monoclinic Li2SOH2 (No. 6) was studied in HSE06+BSE, where its n(589 nm) with excitonic effects equals 1.958.